Simulation summary

Cu₂PS₄ [No. 82]
functional: r²SCAN
enthalpy of formation: -0.31 eV per atom

NaBa4B3N6 [Im-3m]
functional: r²SCAN
ionisation energy of a hydrogen-like donor: 35.2 meV
donor Bohr radius: 12.3 Å
static dielectric constant for point-charge screening: 16.6

La₃Pt₂Cu [No. 62]
functional: r²SCAN+rVV10
compression modulus: 67 GPa

Cu₂BeGeS₄ [No. 82]
functional: HSE06
theoretical lowest direct bandgap: 2.31 eV

BeTe [F-43m]
functional: the study of doping limits (r²SCAN+rVV10, against HSE06's band edges)
E_C − E_F at the n-type doping limit: 0.62 eV
lowest Fermi level attainable by p-type doping, referenced to the VBM: -1.00 eV

Cu₃₁Ag₉ [No. 1]
functional: r²SCAN
net magnetization: 0.00 Bohr magnetons per atom

Fe₅₃Rh [No. 155]
functional: r²SCAN
mean atomic volume: 12.2 Å^3/atom

Nb₆RhAu [No. 200]
functional: r²SCAN
shear modulus μ: 86 GPa
Young's modulus: 225 GPa